Calculated properties

r²SCAN+rVV10 on rev-vdW-DF2 geometries run on unmodified rhodium (111), ordered monolayer of the thiol C11H25NS (R-SH → RS* + ½ H2, R = 11-aminoundecyl), 5.36 molecules per nm², 1 per cell (remark: not checked against measurements) finished: reaction energy per molecule (from the uncoated surface and the gas, negative if favourable) = -2.93 eV, work function of the uncoated surface = 5.25 eV
r2SCAN meta-GGA run on GaN (P63mc) with Ti on 2.78% of the Ga sites (1.2×10²¹ cm⁻³), periodic array of neutral dopants, at the undoped r2SCAN lattice, a competing form, site symmetry 3m (remark: not checked against measurements) finished: energy relative to the preferred form with site symmetry m = 0.09 eV, mean nearest-neighbor distance of Ti = 1.984 Å, shortest nearest-neighbor distance of Ti = 1.978 Å, longest nearest-neighbor distance of Ti = 2.002 Å, displacement of Ti from the lattice site = 0.03 Å, magnetic moment per dopant = 0.79 μB
r²SCAN+rVV10 run on a free-standing (001) film of 2 cation layers cut from tetragonal (P42/nmc) Hf0.5Zr0.5O2, indexed on a 3.6 × 3.6 × 5.2 Å cell, Hf and Zr in alternate planes, with 2 H2O taken up on each face per 26 Å² cell (remark: not checked against measurements; it may have no barrier to the lower form; sensitive to the arrangement of H; only metastable; the k-mesh can miss a band edge) finished: electron affinity (from the bulk band edge, face with the higher vacuum level) = 1.16 eV, electron affinity (from the bulk band edge, face with the lower vacuum level) = 0.66 eV
ωB97M-V/C-PCM//B3LYP-D4 run on Si-Br bond scission by HF in the halogen-etched Si model cluster Si(SiH3)3-Br in water, 6 further explicit waters, etchant at 1 mol/L, associative path (remark: this method missed its lab check; in ωB97M-V/SMD it lies below a neighboring minimum, so is no barrier from that side) finished: Gibbs energy of the second transition state relative to the separated reactants (2 H transfers, 25 °C) = 1.6 kJ/mol
HISS run on O vacancy with added H and F near the interface of SiO2 on the polar faces of 4H-SiC, 0.9 Å into the amorphous SiO2 from interface 1, the Si face, (0001), of 4H-SiC against SiO2 (remark: one site in one model; not checked against measurements) finished: binding energy (positive if bound) relative to a free H atom and a free F atom (charge +2 before and after) = 8.82 eV, binding energy (positive if bound) relative to a free H atom and a free F atom (charge +1 before and after) = 7.43 eV, binding energy (positive if bound) relative to a free H atom and a free F atom (Fermi level at the VBM of 4H-SiC) = 8.82 eV
HISS run on alpha-quartz SiO2 in P3221, C on Si's site next to F on O's site, net spin 0 μB at charge +1 and 1 μB at charge 0, in a metastable form at charge +1 (remark: it has rearranged away from the named sites; such barriers missed their lab check, and real ones can be far lower) finished: classical capture barrier from the configuration-coordinate curves (hole capture at charge 0) = 1.05 eV, Marcus capture barrier (hole capture at charge 0) = 1.10 eV
HSE06 on r²SCAN geometries run on non-crystalline In2O3, In atom (bonded to 5 O; to 6 O without the defect; 2.88 Å from the defect) at interstitial H (charge -1; as H on metal; nearest metals In at 1.9 Å, In at 2.1 Å, In at 2.9 Å, In at 3.3 Å and In at 3.4 Å) (remark: such values missed their lab check, which had only other elements; a learned potential made the glass; usually not the lowest form at this charge) finished: quadrupole coupling C_Q of ¹¹⁵In = -191 MHz
PBEsol ΔSCF on r²SCAN+rVV10 geometries run on W(110) (clean surface), Cl atom (in Cl3Si; bonded to Si, and to W of the surface; one of 2 alike) of the adsorbed product of the step SiCl4 → SiCl3* + Cl*, coverage 0.88 per nm² (remark: its lab check passed, but had no case like this; the product may have lower forms) finished: core-level Cl 2p3/2 binding energy (from the Fermi level, calibrated to one measured line) = 199.31 eV